First-principles data

Q: What does r²SCAN+rVV10 give for an unsupported (101) thin film of I41/amd anatase TiO₂ with a thickness of 6 metal-atom layers (2×1 cell, bare, doped with 1 Mg for Ti and 1 O vacancy per 39 Å² cell, dopants in the second cation layer) (remark: this method missed its lab check)?
A: The dopant segregation energy referenced to the mid-film site, negative when segregation is favored is -0.102 eV per Mg.